Calculated properties

formula, space group, case, functional, remark, result
Mo3CAs, Cmcm, +1.5% biaxial strain in the (001) plane, DFT-r2SCAN, -, longest Mo bond length in the first coordination shell 2.140 angstrom; out-of-plane strain normal to (001) -1.199 %
L12 Pt3Ge, -, -, HISS, -, calculated energy band gap 0.0 eV
Y3Co3In, Cmcm, -, DFT-HSE06, doubtful: it relaxed to a cell whose proportions differ from the given one's by over 8%, mean density of states in a window of roughly ±0.4 eV centred on E_F 0.497 states/eV per atom; DOS spin polarization near E_F -12.34 %; maximum atom-resolved spin moment 1.991 μ_B
trigonal CsPbInCl6, #149, +0.75% biaxial strain parallel to (0001), DFT-PBEsol, -, atomic volume 36 Å³ per atom